Hf2Nb2CN2 (1 0 0) (space group Imm2), d_slab = 6.6 Å by HSE03 => average DOS within approximately ±0.2 eV of the Fermi level 0.452 states/eV per atom
BaAuO2 (barium gold oxide) (space group P63/mmc), (11-20) slab, d_slab = 4.2 Å by r2SCAN meta-GGA (remark: doubtful: a missing or small moment may come from starting with too little spin, or none) => average DOS within approximately ±0.2 eV of the Fermi level 1.714 states/eV per atom
intermetallic Rh3Pd (space group P4/mmm) by GAM => average DOS within approximately ±0.2 eV of the Fermi level 1.648 states/eV per atom, average Fermi velocity 3.175 10⁵ m/s
intermetallic VNiGa (space group P-6m2) by r2SCAN meta-GGA => average DOS within approximately ±0.2 eV of the Fermi level 0.984 states/eV per atom, average Fermi velocity 1.836 10⁵ m/s
intermetallic NiSnBi (11-20) (space group R-3m), d_slab = 6.4 Å by r2SCAN meta-GGA (remark: doubtful) => average DOS within approximately ±0.2 eV of the Fermi level 0.580 states/eV per atom
TaH2 (tantalum hydride) (space group Fm-3m), (1 1 1) slab, d_slab = 5.2 Å by DFT-LDA => average DOS within approximately ±0.2 eV of the Fermi level 0.551 states/eV per atom
BaScSn (space group P4/nmm), (100) surface, 5.0 Å film by DFT (PBEsol) => average DOS within approximately ±0.2 eV of the Fermi level 1.813 states/eV per atom
Ta3MoN4 (tantalum molybdenum nitride) (space group P2/m) by r2SCAN meta-GGA => average DOS within approximately ±0.2 eV of the Fermi level 0.353 states/eV per atom, Voigt–Reuss–Hill shear modulus 206.2 GPa, Hill Young's modulus EH 517.6 GPa, ν_VRH 0.255, speed of sound (longitudinal, polycrystalline) 6.773 km/s, polycrystalline transverse sound velocity 3.884 km/s